Bi2ZnPtO6 (space group P21/c) by HSE06 → electronic part of the relative permittivity (ε$_{el}$) 6.46, refractive index (RI) 2.54, birefringence δ 0.232, optical reflectivity at photon energies below E$_g$ 0.189, electronic polarizability α$_e$ 19.5 Å³ per formula unit
PtSrGeO$_5$ (space group C2/c, no. 15) by HSE06 → electronic part of the relative permittivity (ε$_{el}$) 4.70, refractive index (RI) 2.17, birefringence δ 0.127, optical reflectivity at photon energies below E$_g$ 0.136, electronic polarizability α$_e$ 13.6 Å³ per formula unit
beta-zinc pyrophosphate by HSE06 → electronic part of the relative permittivity (ε$_{el}$) 2.94, refractive index (RI) 1.71, birefringence δ 0.027, optical reflectivity at photon energies below E$_g$ 0.069, electronic polarizability α$_e$ 11.1 Å³ per formula unit
zircon-type ScVO4 (space group I41/amd) by r²SCAN → electronic part of the relative permittivity (ε$_{el}$) 4.66, ε$_{ion}$ 12.9, refractive index (RI) 2.16, birefringence δ 0.187, optical reflectivity at photon energies below E$_g$ 0.135, electronic polarizability α$_e$ 9.22 Å³ per formula unit
ZnErCsSe$_3$ (space group Cmcm, no. 63) by HSE06 → electronic part of the relative permittivity (ε$_{el}$) 4.93, refractive index (RI) 2.22, birefringence δ 0.282, optical reflectivity at photon energies below E$_g$ 0.143, electronic polarizability α$_e$ 23.6 Å³ per formula unit
potassium sulfite (space group P$\bar{3}$m1, no. 164) by HSE06 → electronic part of the relative permittivity (ε$_{el}$) 2.34, refractive index (RI) 1.53, birefringence δ 0.036, optical reflectivity at photon energies below E$_g$ 0.044, electronic polarizability α$_e$ 7.84 Å³ per formula unit
U(BH4)4 (space group Cmcm) by HSE06 → electronic part of the relative permittivity (ε$_{el}$) 3.21, refractive index (RI) 1.79, birefringence δ 0.041, optical reflectivity at photon energies below E$_g$ 0.080, electronic polarizability α$_e$ 18.0 Å³ per formula unit
InGaAl2O6 (space group C2/c) by r²SCAN → electronic part of the relative permittivity (ε$_{el}$) 3.36, ε$_{ion}$ 6.85, refractive index (RI) 1.83, birefringence δ 0.099, optical reflectivity at photon energies below E$_g$ 0.086, electronic polarizability α$_e$ 12.2 Å³ per formula unit